When the band of the umbrella of CH3 bonded to C (one mode per cell) at the reacting site after the step O-H* + Si(nPr)Cl3 → O-Si(nPr)Cl2* + HCl on (101) surface of α-cristobalite SiO$_{2}$ with 4.9 Q³ silanols/nm² (1.6 nm² per periodic cell) is calculated with GGA-PBEsol (remark: not checked against measurements; the product may have lower forms), the IR intensity per cell with the field normal to the surface is 1.8 km/mol.
When the band of the antisymmetric Si-H stretch of SiH3 bonded to Ge (2 modes per cell) at the reacting site after the step Si2H6(g) → SiH3* + SiH3* (at the two atoms of one dimer (bare Si and bare Ge)) on otherwise H-terminated Si(001)-2×1 (2.4 nm² per periodic cell) is calculated with r²SCAN+rVV10 (remark: not checked against measurements; this method's intensities are noisy on Si and Ge, and weak ones by twofold or more; the product may have lower forms), the IR intensity per cell with the field normal to the surface is 12 km/mol.
We ran r²SCAN+rVV10 on the band of the O-H stretch of hydrogen-bonded OH bonded to two Hf (the lower in wavenumber of 2 such; one mode per cell) at the reacting site after the step O-H* + SiMe3(NMe2) → O-SiMe3* + HNMe2 on hydroxylated m-HfO$_{2}$(001) with 7.6 bridging OH/nm² (1.1 nm² per periodic cell) (remark: not checked against measurements; the product may have lower forms) and found that its IR intensity per cell with the field normal to the surface is 5.3 km/mol.
We ran GGA-PBEsol on the band of the O-H stretch of hydrogen-bonded OH bonded to Ge (one mode per cell) at the reacting site after the step O-H* + Hf(NMe2)4 → O-Hf(NMe2)3* + HNMe2 on Ge(100)-(2×1), with one OH and one H on each dimer, and every OH on the same side of the row (1.3 nm² cell) (remark: not checked against measurements; the product may have lower forms) and found that its IR intensity per cell with the field normal to the surface is 320 km/mol.
When the band of the Mo-O stretch of O bonded to two Al and Mo (mixed with the skeletal bend at Al bonded to six O; one mode per cell) at the reacting site after the step O-H* + MoOCl4 → O-MoOCl3* + HCl on hydroxyl-covered (0001) face of alpha-Al$_{2}$O$_{3}$ with 15.3 bridged OH groups/nm² (1.4 nm² per periodic cell) is calculated with GGA-PBEsol (remark: not checked against measurements; the product may have lower forms; less sure, as it couples to atoms that were held), the IR intensity per cell with the field normal to the surface is 89 km/mol.
When the band of the antisymmetric C-H stretch of CH3 bonded to N (the highest in wavenumber of 3 such; one mode per cell) at the reacting site after the step N-H* + HfCp(NMe2)3 → N-Hf(C5H5)(NMe2)2* + HNMe2 on β-Si$_{3}$N$_{4}$(0001) (NH$_{2}$: 6.0 nm⁻², NH: 6.0 nm⁻²) (1.5 nm² per periodic cell) is calculated with GGA-PBEsol (remark: not checked against measurements; the product may have lower forms; rough, from few k-points), the integrated IR absorption intensity per cell, summed over both in-plane polarisations is 15 km/mol.
When the band of the Hf-Si stretch of Si bonded to three Ge and Hf (mixed with the motion of the slab's own bonds; Hf-Cl stretch of Cl bonded to Hf; one mode per cell) at the reacting site after the step Si-H* + HfCl4 → Si-HfCl3* + HCl on hydrogen-terminated Si$_{0.5}$Ge$_{0.5}$(100) (2×1 reconstruction, one hydrogen atom at each end of every dimer) (1.2 nm² per periodic cell) is calculated with GGA-PBEsol (remark: not checked against measurements; one random arrangement of the alloy; the product may have lower forms; less sure, as it couples to atoms that were held; rough, from few k-points), the integrated IR absorption intensity per cell, summed over both in-plane polarisations is 24 km/mol.
We ran rev-vdW-DF2 on the band of the bend of CH bonded to three C (mixed with the umbrella of CH3 bonded to Si; 7 modes per cell) at the reacting site after the step C-H* + SiMe3(NMe2) → C-SiMe3* + HNMe2 on diamond(111) with 1 ML of H (one on each surface C atom) (0.9 nm² per periodic cell) (remark: not checked against measurements; the product may have lower forms) and found that its IR intensity per cell with the field normal to the surface is 11 km/mol.